formula; functional; remark; result
L21 Co2TiGa; r2SCAN+D3; -; spin moment of Co 1.14 μB
delafossite copper(I) chromite; r2SCAN meta-GGA; in its own antiferromagnetic order; net magnetic moment 0.00 μB per atom